First-principles data

| compound | space group | case | method | remark | result |
|---|---|---|---|---|---|
| zincblende gallium monophosphide | - | pair made of magnesium on the gallium site and hydrogen at an interstitial site (Mg_Ga–H_i), charge 0, Cs symmetry, local vibrational mode: the 3rd highest of 6 | PBEsol at r2SCAN's lattice | the cell may be too small | harmonic vibrational frequency (64-site supercell, single k-point) 479 1/cm |
| Ir(111) (clean) | - | band of the antisymmetric Mo-F stretch of F bonded to Mo (the higher in wavenumber of 2 such; one mode per cell) at the reacting site after the step MoF6 → MoF5* + F*, 1.0 nm² cell | rev-vdW-DF2 | such values missed their lab check in r2SCAN+rVV10; the product may have lower forms | harmonic frequency 687 1/cm |
| (101)-oriented alpha-cristobalite SiO2 with 4.9 Q3 Si-OH surface sites per nm² | - | band of the torsion of OH bonded to Mo (mixed with the motion of the slab's own bonds; one mode per cell) at the reacting site after the step O-MoCl4* + H2O → O-MoCl3(OH)* + HCl (earlier: MoCl5 binds at O-H and loses Cl as HCl), 1.6 nm² cell | rev-vdW-DF2 | such values missed their lab check in r2SCAN+rVV10; the product may have lower forms; less sure, as it couples to atoms that were held | harmonic frequency 765 1/cm |
| bare Si(100), with buckled dimers (p(2×2)) | - | band of the Si-O stretch of O bonded to Mo and Si (one mode per cell) at the reacting site after the step MoO2Cl2 → MoO2Cl* + Cl*, 1.2 nm² cell | r2SCAN+rVV10 | the product may have lower forms | harmonic frequency 780 1/cm |
| hydroxylated monoclinic HfO2(-111) with terminal and bridging OH densities of 2.3 and 2.3 nm⁻² respectively | - | band of the umbrella of CH3 bonded to Al (one mode per cell) at the reacting site after the step O-H* + AlMe3 → O-AlMe2* + CH4, 1.3 nm² cell | r2SCAN+rVV10 | such values missed their lab check in r2SCAN+rVV10; the product may have lower forms | harmonic frequency 1211 1/cm; harmonic wavenumber after deuteration (H → D) 955 1/cm |
| amorphous InGaZnO4 with 6.9 OH per nm² | - | band of the Ga-O stretch of O bonded to Ga, In and Zn (mixed with the Zn-O stretch of O bonded to two Ga and two Zn; one mode per cell) at the reacting site before the step O-H* + O-ZnEt* → (O)2Zn* + C2H6 (earlier: ZnEt2 binds at O-H and loses Et as C2H6), 1.2 nm² cell | rev-vdW-DF2 | such values missed their lab check in r2SCAN+rVV10; one small patch, and a learned potential made the glass; less sure, as it couples to atoms that were held | harmonic frequency 492 1/cm |
| monoclinic zirconium(IV) oxide | - | pair made of niobium on the zirconium site and silicon on the zirconium site (NbZr–SiZr), charge +1, C1 symmetry, local vibrational mode: the highest of 2, mainly a stretch of O-Si | r²SCAN | its lab check passed, but had no case like this | harmonic vibrational frequency 941 1/cm; harmonic wavenumber for ²⁸Si → ³⁰Si isotopic substitution at the Si atom of the defect 935 1/cm; harmonic frequency ω with an O atom 1.64 Å away from the defect's Si labeled as ¹⁸O instead of ¹⁶O 904 1/cm |
| Ru(0001) (clean) | - | band of the rock of CH2 bonded to C and Ru (mixed with the skeletal bend at CH bonded to two C, Pt and Ru; Ru-C stretch of CH bonded to two C, Pt and Ru; the lower in wavenumber of 2 such; one mode per cell) at the reacting site after the step Pt(MeCp)Me3 → C9H15Pt* + H* (Pt(MeCp)Me3 dissociates at a C-H bond of the ring's methyl), 1.0 nm² cell | rev-vdW-DF2 | such values missed their lab check in r2SCAN+rVV10; the product may have lower forms | harmonic frequency 316 1/cm |
| Ge(100)-(2×1) with the dangling bond of each dimer atom saturated by H | - | gain peak (mostly the antisymmetric C-H stretch of CH3 bonded to N) in the infrared difference spectrum (after less before, reacting groups only, field normal to the surface, 20 cm-1 line width) of the step Ge-H* + Hf(NEtMe)4 → Ge-NEtMe* + HfH(NEtMe)3, 1.3 nm² cell | r2SCAN+rVV10 | the product may have lower forms | harmonic frequency 3078 1/cm |
| β-Si3N4(0001) covered with NH2 (6.0 nm⁻²) and NH (6.0 nm⁻²) | - | band of the C-H stretch of CH bonded to two C (5 modes per cell) at the reacting site after the step N-H* + SiPh(OMe)3 → N-SiPh(OMe)2* + MeOH, 1.5 nm² cell | r2SCAN+rVV10 | such values missed their lab check in r2SCAN+rVV10; the product may have lower forms | intensity-weighted band center in the harmonic approximation 3160 1/cm; band position with Morse anharmonic correction 3034 1/cm; harmonic wavenumber after deuteration (H → D) 2340 1/cm |
| 4H-SiC | P63mc | B on C's site next to interstitial F, 4H polytype, charge +2, Cs symmetry, local vibrational mode: the highest of 2, mainly a stretch of F-B | HSE06 at r2SCAN's lattice | - | harmonic vibrational frequency 1090 1/cm |
| cubic indium monophosphide | F-43m | pair made of oxygen on the phosphorus site and a phosphorus-on-indium antisite defect (OP–PIn), charge +1, C3v symmetry, local vibrational mode: the highest of 7 found about its light atoms, 2-fold degenerate | RPBE at r2SCAN's lattice | further local modes may be missing | harmonic vibrational frequency (64-site supercell, single k-point) 414 1/cm |
| OH-terminated α-Al2O3(0001) with 15.3 bridging OH nm⁻² | - | gain peak (mostly the O-H stretch of hydrogen-bonded OH bonded to three Al) in the infrared difference spectrum (after less before, reacting groups only, field normal to the surface, 20 cm-1 line width) of the step O-SiMe3* + AlMe3 → O-AlMe2* + SiMe4 (earlier: SiMe3(NMe2) binds at O-H and loses NMe2 as HNMe2), 1.4 nm² cell | r2SCAN+rVV10 | such values missed their lab check in r2SCAN+rVV10; the product may have lower forms | harmonic frequency 3257 1/cm |
| hydroxylated hexagonal La2O3(0001) with 10.0 × 10¹⁴ OH per cm² | - | band of the O-H stretch of hydrogen-bonded OH bonded to Hf and two La (one mode per cell) at the reacting site before the step O-HfCl3* + H2O → O-HfCl2(OH)* + HCl (earlier: HfCl4 binds at O-H and loses Cl as HCl), 1.2 nm² cell | rev-vdW-DF2 | such values missed their lab check in r2SCAN+rVV10; one of several forms of this termination | harmonic frequency 3433 1/cm |